Computed values

compound; space group; system; method; remark; result
Ta4GaTe4Se4; F-43m; Al substituting for Ga, 1 in 4; HISS; -; N(E) within ~0.4 eV of EF 0.533 states/eV per atom
MoBiF6; R-3; -; HSE06 hybrid DFT; doubtful; hole effective mass (harmonic mean over directions) 2.945 mₑ
MgY2SiO6; R-3; neutral Mg vacancy, 40-atom cell, from the pure elements; MACE-MPA-0 (machine-learned potential); -; E_form 6.22 eV
Mn2IrO4; Cmmm; -; AM05; -; "N(E) within ~0.4 eV of EF 0.331 states/eV per atom; spin polarization near the Fermi level 61.39 %; maximum spin magnetic moment on a single atom 4.058 Bohr magnetons"
Ba2Ir2AlIn7; P2/m; -; DFT (PBEsol); -; "longitudinal wave velocity of the polycrystalline aggregate 3.526 km s⁻¹; polycrystalline transverse sound velocity 2.002 km s⁻¹; elastic-constant Debye temperature TD 229.4 K"
InSbSe; Pm; sheet, 1 layer; PBEsol+D3; doubtful; electron affinity (EA) 3.82 eV
MgNbPd6; P4/mmm; point defect V_Pd^0 (next to 4 Mg and 8 Pd), 32-atom cell; HSE06 hybrid DFT; -; N(E) within ~0.4 eV of EF 0.218 states/eV per atom
BaCuPd2O4; Ama2; -; MACE-MPA-0 (machine-learned potential); -; mean atomic volume 13.4 Å³ per atom
Sc3CoRh2Pt6; C2/m; -; MACE-MPA-0 (machine-learned potential); -; "polycrystalline transverse sound velocity 2.488 km s⁻¹; elastic-constant Debye temperature TD 330.6 K"
Ag3BrI2; Imm2; -; HSE06 hybrid DFT; -; "calculated Eg^dir 2.416 eV; hole effective mass (harmonic mean over directions) 0.568 mₑ"
Ag3Ni3TeO8; C2/m; point defect V_Ag^0 (site 2 of 2), 30-atom cell, from the pure elements; DFT (PBEsol); -; E_form -0.03 eV
(110) Heusler ZrNi2Ga surface; -; 4.3 Å film; LDA (VWN); doubtful: it includes the strain energy of another functional's geometry; E_surf 1.87 J/m²
ordered PtS0.75SeTe0.25; P1; point defect As_S (site 2 of 3), 1 in 6; rVV10; -; N(E) within ~0.4 eV of EF 0.253 states/eV per atom
PtSe2Br2; C2/m; sheet, 2 layers; evGW0@r2SCAN; -; calculated Eg^dir 2.096 eV
Cs2ZnSnTe4; I-42m; Pb substituting for Sn, 1 in 4; HSE06 hybrid DFT; -; "calculated largest spacing between adjacent energy levels near the Fermi level 1.226 eV; calculated E_gap (HOMO-LUMO) 1.226 eV"
Li2CoGeS4; Pc; point defect P_S (site 1 of 4), 1 in 16; HSE06 hybrid DFT; -; substitutional energy 2.55 eV
BaScAsO5; C2/c; point defect V_Sc^0, 32-atom cell; r2SCAN meta-GGA; doubtful: the cell isn't fully relaxed; "calculated largest spacing between adjacent energy levels near the Fermi level 2.068 eV; calculated E_gap (HOMO-LUMO) 0.213 eV"
Sc3RhGaAl2Sn2; Amm2; -; DFT (PBEsol); -; "N(E) within ~0.4 eV of EF 0.380 states/eV per atom; arithmetic mean of the Voigt and Reuss shear moduli 58.70 GPa; Young's modulus (Voigt–Reuss–Hill average) 145.7 GPa; highest Γ-point phonon frequency of the simulation cell 349.6 1/cm; polycrystalline Poisson's ratio ν (Hill average) 0.241; longitudinal wave velocity of the polycrystalline aggregate 5.439 km s⁻¹"
ordered Mg0.75Zn0.25La; P4/mmm; point defect V_Zn^0, 32-atom cell, from the pure elements; SG4; doubtful: it includes the strain energy of another functional's geometry; E_form 1.37 eV
TaPt4; I4/m; -; HSE06 hybrid DFT; -; N(E) within ~0.4 eV of EF 0.713 states/eV per atom
(100) Ti6CN3 surface; P2_1/m; 8.0 Å film; r2SCAN meta-GGA; -; N(E) within ~0.2 eV of EF 0.495 states/eV per atom
CaPS3; R-3; sheet, 3 layers; r2SCAN+D3(BJ); -; electron affinity (EA) 3.94 eV
(11-20) SrCaNCl surface; R3m; 11.2 Å film; r2SCAN meta-GGA; -; E_surf 0.90 J/m²
Cs5F4Cl; C2/m; neutral F vacancy (site 1 of 2), 30-atom cell, from the pure elements; DFT-LDA; doubtful: it includes the strain energy of another functional's geometry; E_form 6.11 eV